First-principles data

At the optB88-vdW//rev-vdW-DF2 level, the reaction Ir(MeCp)(cod)* → Ir(cyclo[C(CH2)CHCHCHCH])(cod)* + H* on Ir(111) precovered with 7.4 O per nm² (1.61 nm² cell, cod: 1,5-cyclooctadiene) (remark: the same calculation in rev-vdW-DF2 missed its lab check on clean surfaces' barriers; includes a transfer of charge that depends on the cell, and is probably overstated) shows a forward activation barrier from the adsorbed reactant of 1.25 eV.
According to rev-vdW-DF2, the reaction Ru(CH2CHCH2)2(cod)* → Ru(CH2CHCH2)(CH2CHCH)(cod)* + H* on Ru(0001) precovered with 10.1 H per nm² (1.59 nm² cell, cod: 1,5-cyclooctadiene) (remark: this method missed its lab check on clean surfaces' barriers; the search may have missed a lower arrangement of the layer; the barrier may be too low, as DFT didn't follow the whole path) has a forward activation barrier from the adsorbed reactant of 0.30 eV and a transition-state energy relative to that on the clean surface, both referenced to the gas phase of 0.31 eV.